* KMgP3O9 [P-6c2], O vacancy, site 12l at 0.07 0.41 0.12, in the growth that favours it most: r2SCAN with HSE06 band edges (remark: further charges may be stable) formation energy with Fermi level in mid gap 1.11 eV
* Ba2 Na2 O2 S4 U1 [P-1], vacant Na site (Vac_Na): r2SCAN with HSE06 band edges (remark: further charges may be stable) emission width at 300 K (electron capture at charge 0) 0.46 eV
* Sc1 Se1 Te1 (010) [Cmcm], Te termination above ScSe: r2SCAN+rVV10 outer atoms move out from slab middle (Te) -0.03 Å
* lead tin telluride (Pb3SnTe4) [Pm-3m], (210) surface plane, Pb2Te2 termination above PbSnTe2 and, on the other side, PbSnTe2 termination above Pb2Te2: r2SCAN+rVV10 mean surface energy 0.41 J/m², mean tensile surface stress averaged over directions 0.1 N/m
* F6 O6 Sb4 Zn3 [I-43m], neutral vacant F site (Vac_F), in the fluorine-rich limit: DFT (r2SCAN) unrelaxed formation energy 5.47 eV, change of net moment 0.9 μB
* calcium iron oxide (CaFe3O5) [Cmcm], (130) surface plane, CaO termination above 2 O, from the bulk band edges: r2SCAN+U ionization potential 3.99 eV
* bismuth aluminum sulfide (BiAl2S4) [P4/nnc], F-on-S substitution (F_S), Δμ at the growth limit of lowest defect ΔH_f: r2SCAN with HSE06 band edges formation energy with Fermi level in mid gap 1.28 eV
* MnCo5Al6 [Cmmm], (010) surface, ending in Co2Al2 over MnCoAl2: DFT (r2SCAN) moment within spheres of topmost atoms (Co) 1.25 μB, moment within spheres of topmost atoms (Mn) 3.27 μB
* Cu1 Gd2 O14 S2 Te2 (010) [P-1], O termination above O and GdSO2Te: DFT (r2SCAN) outer atoms move out from slab middle (O) -0.17 Å
* F1 O3 Sc1 Te1 [Pnna], vacant O site (Vac_O), Wyckoff position 8e at (0.06, 0.55, 0.59): DD-RSH-CAM transition level above valence band (+2/0) 3.01 eV, transition level below conduction band (+2/0) 2.92 eV, transition level above valence band (0/-2) 4.40 eV, transition level below conduction band (0/-2) 1.54 eV
* zincblende InP [F-43m], Cd-S pair (Cd_In–S_P): hybrid DFT (HSE06) binding energy (positive if they attract) (Fermi level at the valence band's top) 0.53 eV, binding energy (positive if they attract) (Fermi level at mid-gap) 0.53 eV, binding energy (positive if they attract) (Fermi level at the conduction band's bottom) 0.53 eV, binding energy (positive if they attract) (between neutral defects) 1.88 eV
* potassium niobium sulfide (K3NbS4) [Pnma], (011) surface plane, S termination above S, from the bulk band edges: hybrid DFT (HSE06) ionization potential 6.30 eV
* GaS [R3m], (0001) surface, ending in S over Ga, from the bulk band edges: r2SCAN+rVV10 electron affinity 3.92 eV
* strontium zinc rhodium oxide (Sr3ZnRhO6) [R-3c], (10-11) surface plane, Sr termination above O: DFT (r2SCAN) work function 2.92 eV
* calcium bismuth selenide (Ca2Bi2Se5) [P-3m1], antisite Se on the Bi sublattice (Se_Bi): r2SCAN+rVV10 with HSE06 band edges (remark: further charges may be stable) transition level above valence band (+1/-1) 0.58 eV, transition level below conduction band (+1/-1) 0.87 eV
* monoclinic WO3 [P21/c], (010) surface, ending in half a plane of O over half a plane of O and W2O3, from the bulk band edges: DFT (r2SCAN) electron affinity 6.21 eV [measured: WO3 (P21/c): electron affinity = 6.4 eV]
* SrMg9Ga3 intermetallic [C2/m], (010) surface plane, half a layer of SrMgGa termination above 2 Mg: DFT (r2SCAN) tensile surface stress averaged over directions 0.9 N/m
* Ag2 S4 Si1 Zn1 [Pc], Li-on-Zn substitution (Li_Zn): hybrid DFT (HSE06) transition level above valence band (+1/0) 0.05 eV, transition level below conduction band (+1/0) 2.91 eV, transition level above valence band (0/-1) 0.17 eV, transition level below conduction band (0/-1) 2.78 eV
* CaPt2Al2 intermetallic [I4/mmm], (101) surface plane, Ca termination above Al: DFT (r2SCAN) work function 2.60 eV
* Ta3Co3C [Fd-3m], neutral C vacancy, C-rich: DFT (r2SCAN) unrelaxed formation energy 1.82 eV, change of net moment 0.0 μB
* Al2 O6 Se1 (101) [Pnnm], O termination above AlO, from the bulk band edges: DFT (r2SCAN) ionization potential 7.95 eV
* tantalum vanadium oxide (Ta3VO8) [Cm], (001) surface plane, 2 O termination above TaVO: DFT (r2SCAN) work function 3.73 eV
* Rh1 S3 Sb1 [Pnma], antisite Sb on the Rh sublattice (Sb_Rh), Δμ at the growth limit of lowest defect ΔH_f: r2SCAN with HSE06 band edges formation energy with Fermi level at valence band top (charge +2) -0.62 eV
* MoB [I41/amd], dilute Al solute: DFT (r2SCAN) (remark: it replaces Mo; with a chemical potential of -0.75 eV for the replaced atom) heat of solution from its element 0.34 eV
* F2 Fe1 S6 (001) [P-1], S termination above S and S, from the bulk band edges: r2SCAN+rVV10 ionization potential 5.01 eV
* cubic BaCl2 [Fm-3m], (110) surface, ending in BaCl2 over BaCl2, from the bulk band edges: hybrid DFT (HSE06) electron affinity 0.59 eV
* Bi1 H1 O12 P4 (001) [P-1], O termination above O and PO, from the bulk band edges: DFT (r2SCAN) ionization potential 9.22 eV
* Br1 Cl7 Mn3 [P3m1]: r2SCAN+U+rVV10 exfoliation energy 10.9 meV/Å², exfoliation energy 44 meV/atom, exfoliation energy from a better stacking 12.4 meV/Å², layer states at Fermi level 0.62 per eV per atom
* magnesium cadmium zinc selenide (Mg2CdZnSe4) [I-42m], Li-on-Cd substitution (Li_Cd): r2SCAN+rVV10 with HSE06 band edges (remark: further charges may be stable) emission width at 300 K (electron capture at charge 0) 0.45 eV
* As1 Cd2 P3 Si2 [C2], vacant P site (Vac_P), 4c site (0.25, 0.24, 0.3), most favorable growth conditions for this defect: r2SCAN with HSE06 band edges (remark: further charges may be stable) formation energy with Fermi level at valence band top (charge +3) 1.34 eV, formation energy with Fermi level at valence band top (charge +2) 1.48 eV, formation energy with Fermi level at valence band top (charge +1) 1.54 eV, formation energy with Fermi level at valence band top (charge 0) 2.34 eV, formation energy with Fermi level at valence band top (charge -1) 3.32 eV, formation energy with Fermi level at valence band top (charge -2) 5.26 eV
* beryllium oxide (BeO) [P63mc], migration of the Ta interstitial, wurtzite, 5+ charge state: DFT (r2SCAN) (remark: r2SCAN's barrier changed by +0.32 eV from the smaller supercell to the larger, so it may not be converged in the cell's size; In r2SCAN another form that isn't compact lies up to 0.2 eV below the one that the barrier counts from) migration barrier (within the (0 0 1) plane) 2.13 eV, upper bound on the migration barrier (in all three dimensions) 2.27 eV
* ErPtIn intermetallic [P-62m], (11-21) surface plane, PtIn termination above Er: DFT (r2SCAN) work function 4.13 eV